Calculated properties

Mg2In5Bi (Pbam) by PBEsol => unit-cell edge length a 6.765 Å, unit-cell parameter b 13.15 Å, c 4.478 Å, density ρ 6.935 g/cm^3, average nearest-neighbor distance 3.193 Å, minimum distance between any two atoms 3.187 Å
Ra2PdO3 (001) (Immm), 20.2 Å thin film by HSE12s => calculated energy band gap 1.99 eV
NaTlO2 (I41/amd) by HSE06 (remark: doubtful: it includes the strain energy of another functional's geometry) => formation energy per atom -1.00 eV atom⁻¹
BaPdIn (001) (C2/m), 5.7 Å thin film by PET-OMat-S (machine-learned potential) => specific surface energy 0.30 J/m²
ordered Sn0.2Ge0.8Se0.8Te0.2 (R3m) by PBEsol (remark: without LO-TO splitting) => top zone-centre optical mode 188 cm-1
Ba2MgAu6Si (R-3m) by HSE06 (remark: doubtful) => density of states within about 0.2 eV of the Fermi energy 0.324 states/eV per atom
WTaPt2 (C2/m) by r²SCAN => atomic volume 15.7 A^3/atom
Hf2NiC (001) (Cmcm), 5.1 Å thin film by vdW-DF3-opt2 => E_vac − E_F 4.11 eV
Ir2S3 (010) (Pbcn), 12.0 Å thin film by r²SCAN => average nearest-neighbor distance 2.305 Å, film thickness (nucleus to nucleus) 11.48 Å, minimum distance between any two atoms 2.248 Å
RhIn5 (Pmma), Sn-on-In substitution (site 1 of 4), site fraction 1/20 by MACE-MPA-0 (machine-learned potential) => ΔE_sub 0.13 eV
LaY2AlC (P2/m), Ba-on-La substitution, site fraction 1/6 by mBEEF => density of states within about 0.4 eV of the Fermi energy 0.527 states/eV per atom
Al2AsBi (I-42d), (110) surface, 10.6 Å film by HSE06 => average nearest-neighbor distance 2.521 Å, film thickness (nucleus to nucleus) 9.168 Å, minimum distance between any two atoms 2.417 Å